Simulation summary

BaCuTiH6 (space group F-43m) | AM05 | net magnetic moment: 0.11 μB/atom